crystal; symmetry; functional; result
BeGeN2; Pna21; r2SCAN meta-GGA; "rms displacement along one axis at 298 K (Be) 0.066 Å; rms displacement along one axis at 298 K (Ge) 0.049 Å; rms displacement along one axis at 298 K (N) 0.057 Å"
SnSiP3; #62; r2SCAN meta-GGA; "rms displacement along one axis at 298 K (Sn) 0.106 Å; rms displacement along one axis at 298 K (Si) 0.088 Å; rms displacement along one axis at 298 K (P) 0.091 Å"
FeCrIrO6; #163; r2SCAN+U; "rms displacement along one axis at 298 K (Fe) 0.071 Å; rms displacement along one axis at 298 K (Cr) 0.064 Å; rms displacement along one axis at 298 K (Ir) 0.053 Å; rms displacement along one axis at 298 K (O) 0.071 Å"
CaSiP2; #92; r2SCAN meta-GGA; "rms displacement along one axis at 298 K (Ca) 0.109 Å; rms displacement along one axis at 298 K (Si) 0.083 Å; rms displacement along one axis at 298 K (P) 0.093 Å"